First-principles data

Compound  Case  Functional  Remark  Lowest-formation-energy charge state at the VBM of orthorhombic HfO2 [e]  Most stable charge state for EF at the conduction band minimum of orthorhombic HfO2 [e]
V_O + N near the interface of o-HfO2(100) on amorphous SiO2  0.7 Å into the orthorhombic HfO2 from interface 1  r²SCAN  one site in one model; shallow levels aren't counted; the defect moves or rebonds away from this site; includes a wider rearrangement of the stack; a more oxidized form may be more stable; its depth differs with its charge  5  -1